Computed values

| Compound | Space group | Case | Method | Remark | Density of states N(E) averaged over approximately E_F ± 0.4 eV [states/eV per atom] |
|---|---|---|---|---|---|
| MoPd4 | I4/m, No. 87 | Mo(Pd)^0, 30-atom cell | HISS | - | 0.532 |
| Nb4AlC2 | Cmcm, No. 63 | In(Al), 1 in 4 | GGA-PBEsol | doubtful: it relaxed to a cell whose proportions differ from the given one's by over 8% | 0.443 |